Computed values

r2SCAN+rVV10 with HSE06 band edges predicts that P42/nmc ZrO2(100) on P2/c GdTaO4(001) (remark: 4f levels left out) has a valence band offset (film relative to the substrate) of 0.29 eV and a conduction band offset (film relative to the substrate) of 0.38 eV.

r2SCAN+rVV10 with HSE06 band edges gives F-43m AlP(110) on R3c ZnSnO3(11-20) a valence band offset (film relative to the substrate) of 1.64 eV and a conduction band offset (film relative to the substrate) of 0.76 eV.

r2SCAN+rVV10 with HSE06 band edges predicts that a film of LiO(10-10) [P6₃/mmc] on Cu₃AsS₄(010) [Pmn2₁] has a valence band offset (film relative to the substrate) of -0.21 eV and a conduction band offset (film relative to the substrate) of 3.18 eV.

r2SCAN+rVV10 predicts that a film of CuAlSe₂(110) [I-42d] on CuBr(110) [F-43m] (remark: this method missed its lab check) has a valence band offset (film relative to the substrate) of -0.26 eV and a conduction band offset (film relative to the substrate) of 0.39 eV.

r2SCAN+rVV10 with HSE06 band edges gives a film of CuScO₂(10-10) [P6₃/mmc] on GaSe(0001) [P6₃/mmc] a valence band offset (film relative to the substrate) of -0.31 eV and a conduction band offset (film relative to the substrate) of 1.55 eV.

r2SCAN+rVV10 with HSE06 band edges gives a film of Cu₂S(100) [P4₃2₁2] on MoO₃(100) [Pnma] a valence band offset (film relative to the substrate) of 2.40 eV and a conduction band offset (film relative to the substrate) of 0.52 eV.

r2SCAN+rVV10 with dielectric-dependent hybrid r2SCAN band edges predicts that a film of InGaP₂(100) [P-4m2] [zincblende (110)] on GaP(110) [F-43m] (remark: not checked against measurements) has a valence band offset (film relative to the substrate) of 0.21 eV and a conduction band offset (film relative to the substrate) of -0.19 eV.

r2SCAN+rVV10 with HSE06 band edges gives a film of Nb₂O₅(100) [C2/c] on SiC(110) [F-43m] a valence band offset (film relative to the substrate) of -2.07 eV and a conduction band offset (film relative to the substrate) of -0.18 eV.

r2SCAN+rVV10 with HSE06 band edges predicts that a film of BAs(111)B [F-43m] on InN(10-10) [P6₃mc] has a valence band offset (film relative to the substrate) of 1.33 eV and a conduction band offset (film relative to the substrate) of 2.40 eV.

r2SCAN+rVV10 with HSE06 band edges gives a film of Rb₂PtCl₆(100) [Fm-3m] on CdSe(10-10) [P6₃mc] a valence band offset (film relative to the substrate) of -1.17 eV and a conduction band offset (film relative to the substrate) of 0.38 eV.

r2SCAN+rVV10 gives I-42d CuAlTe2(103) on I-42d AgInS2(103) (remark: not checked against measurements) a valence band offset (film relative to the substrate) of 0.89 eV and a conduction band offset (film relative to the substrate) of 1.66 eV.

r2SCAN+rVV10 with dielectric-dependent hybrid r2SCAN band edges predicts that a film of InGaP₂(112) [P-4m2] [zincblende (110)] on CdSnP₂(110) [I-42d], coincidence cell 3 (remark: not checked against measurements) has a valence band offset (film relative to the substrate) of -0.07 eV and a conduction band offset (film relative to the substrate) of 0.54 eV.